polar orthorhombic HfO2 (space group 29) with cation-site Y at 6.25% and compensating O vacancies on 1.56% of the O sublattice, (111) film at 0% biaxial strain, one quasi-random Hf30Y2O63 cell | r2SCAN+rVV10 (remark: not checked against measurements) | mean static dielectric constant at fixed strain 21.0 | out-of-plane static dielectric constant at fixed strain 20.8 | mean electronic dielectric constant 4.67 | long-axis (a) static dielectric constant, strain-clamped 18.6 | κ along b (static, fixed strain) 22.4 | static relative permittivity εr along the polar c-axis at constant strain 22.1
anatase TiO2 supercell of 8 formula units with 2 Ga and 2 Ta substituting for Ti, lowest arrangement found, stress-free, space group C2/m, the ideal anatase cell's axes a ≤ b, single domain at 0 K and fixed strain | DFT (PBEsol) (remark: the same calculation in r2SCAN+rVV10 missed its lab check) | average static dielectric constant 32.3 | static κ along the a axis 39.5 | static εr along b 37.7 | static permittivity parallel to the c axis 19.8
polar orthorhombic ZrO2 (space group 29) with cation-site Sc at 6.25% and compensating O vacancies on 1.56% of the O sublattice, (001) film at +2% biaxial strain, one quasi-random Zr30Sc2O63 cell | DFT (PBEsol) (remark: not checked against measurements) | mean static dielectric constant at fixed strain 28.7 | out-of-plane static dielectric constant at fixed strain 29.9 | mean electronic dielectric constant 5.45 | long-axis (a) static dielectric constant, strain-clamped 23.7 | κ along b (static, fixed strain) 32.4 | static relative permittivity εr along the polar c-axis at constant strain 29.9
tetragonal (P42/nmc) HfO2 with Al on 6.25% of the cation sites and Nb on 6.25% of the cation sites, clamped to the polar phase's (001) plane at 0% biaxial strain, in its own lowest orientation, one quasi-random Hf28Al2Nb2O64 cell | DFT-LDA (remark: the same calculation in r2SCAN+rVV10 missed its lab check; the tetragonal cell is distorted, and is tetragonal only on average) | mean static dielectric constant at fixed strain 29.6 | clamped static out-of-plane κ for a fourfold axis lying in the film plane 40.7 | lowest principal static dielectric constant at constant strain 17.4 | ε2^S (static, ε1^S ≤ ε2^S ≤ ε3^S, principal values) 30.4 | highest principal component of the static clamped-strain permittivity 40.9
P21/c Hf0.5Zr0.5O2 with 3.12% of the cations replaced by Mg, charge-balanced by O vacancies at 1.56% site concentration, clamped to the polar phase's (111) plane at +2% biaxial strain, in its own lowest orientation, one quasi-random Zr16Hf15MgO63 cell | DFT-LDA (remark: not checked against measurements) | mean static dielectric constant at fixed strain 19.3 | static relative permittivity perpendicular to the film plane, strain held fixed, long axis inclined about 55° and twofold axis about 55° to the normal, the normal within the obtuse monoclinic angle 20.2 | mean electronic dielectric constant 5.23 | lowest principal static dielectric constant at constant strain 16.5 | ε2^S (static, ε1^S ≤ ε2^S ≤ ε3^S, principal values) 20.3 | highest principal component of the static clamped-strain permittivity 21.2
gadolinium-doped TiO2 anatase (2 Gd in place of titanium and 1 vacant oxygen site in 8 formula units), lowest arrangement found, stress-free, space group P1, the ideal anatase cell's axes a ≤ b, single domain at 0 K and fixed strain | DFT-LDA (remark: the same calculation in r2SCAN+rVV10 missed its lab check; the anatase cell is probably only metastable; the anatase cell is partly reconstructed) | average static dielectric constant 25.8 | static κ along the a axis 24.5 | static εr along b 27.2 | static permittivity parallel to the c axis 25.8
P42/nmc-phase Hf0.5Zr0.5O2 with 3.12% Si cation substitution and uncompensated vacancies on 1.56% of the O sites, stress-free, one quasi-random Zr16Hf15SiO63 cell | DFT (PBEsol) (remark: the same calculation in r2SCAN+rVV10 missed its lab check; functionals disagree widely) | mean static dielectric constant at fixed strain 50.6 | lowest principal static dielectric constant at constant strain 21.8 | ε2^S (static, ε1^S ≤ ε2^S ≤ ε3^S, principal values) 60.8 | highest principal component of the static clamped-strain permittivity 69.3
polar orthorhombic Hf0.5Zr0.5O2 (space group 29) with cation-site Y at 12.5% and compensating O vacancies on 3.12% of the O sublattice, (001) film at -2% biaxial strain, one quasi-random Hf14Zr14Y4O62 cell | DFT (PBEsol) (remark: not checked against measurements) | mean static dielectric constant at fixed strain 24.8 | out-of-plane static dielectric constant at fixed strain 29.5 | mean electronic dielectric constant 5.15 | long-axis (a) static dielectric constant, strain-clamped 20.8 | κ along b (static, fixed strain) 24.1 | static relative permittivity εr along the polar c-axis at constant strain 29.5